RPBE on r²SCAN+rVV10 geometries gives single Re atom on freestanding 1T-ZrS2 monolayer with two S vacancies at nearest sites on opposite faces (remark: not checked against measurements; the empty opening is metastable) a barrier to pass through the sheet from where it lands of 1.29 eV.
r²SCAN+rVV10 gives one Ga atom on free-standing monolayer 1H-MoSe2 with a vacancy of one Mo and three of its Se neighbours (cut from the upper face) (remark: not checked against measurements; a trap on the path costs more to leave; from below, a trap on the path costs more to leave; leaving the opening costs more) a barrier to pass through the sheet from where it lands (from above) of 0.18 eV and a barrier to pass through the sheet from where it lands (from below) of 0.07 eV.
rev-vdW-DF2 on r²SCAN+rVV10 geometries predicts that one N atom on free-standing monolayer h-BN with a four-atom hole (one N and its three neighbours) whose 6 rim atoms are replaced by O (remark: r2SCAN+rVV10 missed the one such barrier measured; the atom probably desorbs more easily than it passes; changing places with one of the sheet's atoms may be far easier; partly strain, at r2SCAN+rVV10's lattice constant) has a barrier to pass through the sheet from where it lands of 0.54 eV.
rev-vdW-DF2 on r²SCAN+rVV10 geometries gives one V atom on free-standing monolayer 1H-MoSe2 with two neighbouring empty Se columns (remark: not checked against measurements; leaving the opening costs more) a barrier to pass through the sheet from where it lands of 0.88 eV and a barrier to pass through the sheet from its deepest site of 0.69 eV.